formula & space group & functional & remark & result \\
\hline
ordered NbPtS$_2$Te$_{0.5}$Se$_{1.5}$ & P1 & r2SCAN+D3(BJ) & - & theoretical density 7.013 g/cm3; average distance from each atom to its closest neighbor 2.440 Å; lattice parameter a 6.879 Å; b-axis length 6.911 Å; lattice parameter c 7.004 Å; average distance from Se to its 3 nearest neighbors 2.606 Å \\
ordered Ba$_{0.5}$Sr$_{0.5}$CaZnN$_2$ & Amm2 & HSE06 hybrid DFT & - & theoretical density 4.359 g/cm3; average distance from each atom to its closest neighbor 2.082 Å; lattice parameter a 5.426 Å; b-axis length 5.434 Å; lattice parameter c 12.71 Å; average distance from Sr to its 5 nearest neighbors 2.671 Å \\
CaSnSe$_2$ & P4/mmm & r2SCAN meta-GGA & - & theoretical density 4.900 g/cm3; average distance from each atom to its closest neighbor 2.992 Å; average distance from Sn to its 6 nearest neighbors 2.994 Å; average distance from Ca to its 6 nearest neighbors 2.994 Å \\
HfZr$_2$ZnO & Cmc2$_1$ & r2SCAN meta-GGA & - & theoretical density 8.808 g/cm3; average distance from each atom to its closest neighbor 2.372 Å; lattice parameter a 3.387 Å; b-axis length 11.14 Å; lattice parameter c 8.836 Å; average distance from Zr to its 2 nearest neighbors 2.293 Å \\
Sc4HfTiO10 & Amm2 & r2SCAN meta-GGA & - & theoretical density 4.520 g/cm3; average distance from each atom to its closest neighbor 2.006 Å; lattice parameter a 10.28 Å; b-axis length 3.909 Å; lattice parameter c 10.35 Å; average distance from Ti to its 6 nearest neighbors 1.997 Å \\
Ni$_6$Au$_2$SnPb$_{11}$ & Pm & r2SCAN meta-GGA & - & theoretical density 11.69 g/cm3; average distance from each atom to its closest neighbor 2.735 Å; lattice parameter a 7.744 Å; b-axis length 4.443 Å; lattice parameter c 13.23 Å; ∠(a, c) of the conventional cell 101.1 degrees \\
IrRh4Cu2 & Imm2 & r2SCAN meta-GGA & - & theoretical density 13.07 g/cm3; average distance from each atom to its closest neighbor 2.624 Å; lattice parameter a 2.687 Å; b-axis length 3.740 Å; lattice parameter c 18.48 Å; average distance from Rh to its 12 nearest neighbors 2.659 Å \\
ordered InAs$_{0.5}$Sb$_{0.5}$ & P$\bar{4}$m2 & DFT (PBEsol) & doubtful & theoretical density 5.641 g/cm3 \\
Rb2NaLiCu2As2 & Pm & DFT (PBEsol) & - & theoretical density 3.770 g/cm3; average distance from each atom to its closest neighbor 2.730 Å; lattice parameter a 6.256 Å; b-axis length 5.142 Å; lattice parameter c 6.591 Å; ∠(a, c) of the conventional cell 97.04 degrees \\
Mg3CdCu6Ga2 & P3m1 & r2SCAN meta-GGA & - & theoretical density 6.712 g/cm3; average distance from each atom to its closest neighbor 2.590 Å; lattice parameter a 5.062 Å; lattice parameter c 7.871 Å; average distance from Mg to its 16 nearest neighbors 2.949 Å; average distance from Cd to its 16 nearest neighbors 2.952 Å \\
CoTaNbSe6 & Cm & r2SCAN+rVV10 & - & theoretical density 6.863 g/cm3; average distance from each atom to its closest neighbor 2.447 Å; lattice parameter a 12.70 Å; b-axis length 3.356 Å; lattice parameter c 10.42 Å; ∠(a, c) of the conventional cell 118.5 degrees \\
Li8Rh4Al3Ga & P-43m & r2SCAN meta-GGA & - & theoretical density 4.870 g/cm3; average distance from each atom to its closest neighbor 2.550 Å; lattice parameter a 5.950 Å; average distance from Al to its 8 nearest neighbors 2.582 Å \\